h-BN, Mg(B)–Mg(B) complex, at the measured lattice, charge -1, spin 1/2, about C1 symmetry, nucleus: B with 3 N at 1.38 to 1.46 Å, 1.38 Å from the atom with the most spin by r²SCAN on HSE06 geometries (remark: this charge is never the stable one; in a test radical the isotropic part was over 25% off the all-electron value) => isotropic ¹¹B hyperfine coupling constant -33.0 MHz, dipolar hyperfine coupling T of ¹¹B (A∥ = a_iso + 2T) 4.73 MHz